Simulation summary

[r²SCAN-D4//ωB97X-D3(BJ)] H atom loss from gaseous SnH3I to form SnH2I (remark: not checked against measurements): bond dissociation energy at 0 K = 2.95 eV
[PBE0-D3(BJ)//ωB97X-D3(BJ)] gas-phase dissociation Ir(hfac)(C2H4) → Ir(C2H4) + hfac, hfac: hexafluoroacetylacetonato (remark: not checked against measurements): bond dissociation energy at 0 K = 3.98 eV
[PBE0-D3(BJ)//ωB97X-D3(BJ)] BCl2 + O2CH dissociation channel of the isolated BCl2(O2CH) molecule (remark: not checked against measurements): bond dissociation energy at 0 K = 5.35 eV
[PBE0-D3(BJ)//ωB97X-D3(BJ)] the gas-phase dissociation RhH(CO)4 → Rh(CO)4 + H (remark: not checked against measurements): bond dissociation energy at 0 K = 2.72 eV